First-principles data

Nb (niobium) (#229), carbon interstitial defect (C_i)
functional: LAK + defect scattering theory
Δρ0/c in the dilute limit: 5.85 μΩ cm per at.%

gaseous Hf(allyl)(NMe2)3
functional: PBE0-D3(BJ)
electric dipole moment: 0.37 D
HOMO level: -5.53 eV
calculated HOMO-LUMO separation: 4.98 eV
zero-point energy (ZPE): 821.9 kJ/mol
standard absolute molar entropy, 298 K: 609 J/(mol K)
harmonic frequency of the mode with the highest IR intensity: 2958 cm-1

SiCl2 on Si-terminated NiSi2(111)
functional: detailed balance with unit sticking on r²SCAN+rVV10//rev-vdW-DF2
remark: the same calculation in rev-vdW-DF2 missed its lab check on binding energies
log10(kd/s⁻¹) for desorption at 200 °C: -3.8
log10(kd/s⁻¹) for desorption at 300 °C: -0.3
log10(kd/s⁻¹) for desorption at 400 °C: 2.2

clean Ru(0001), HfI4 adsorbed on a full inhibitor layer of trimethoxy(propyl)silane (bound by Si(nPr)(OMe)3 → SiC6H15O3* + ½ H2; 1.9 per nm²), less one molecule per cell,, 1.57 nm² cell
functional: r²SCAN+rVV10
remark: not checked against measurements
adsorption energy for molecular (undissociated) adsorption, negative if favourable: -5.18 eV